DFT results

HSE06 on r²SCAN+rVV10 geometries predicts that polar orthorhombic (Pca21) ZrO2 with Ce on 12.5% of the cation sites ((001) epitaxial film, biaxial strain of 0%, alloy modelled by one Zr28Ce4O64 SQS, spatially uniform switching where the spacer layers turn polar and the polar layers turn into spacers) (remark: not checked against measurements) has a ferroelectric switching energy barrier of 25.0 meV per formula unit.